La2Ag2O5 [C2/m]; DFT-PBEsol; mean La–neighbor distance (8 nearest neighbors) 2.569 Å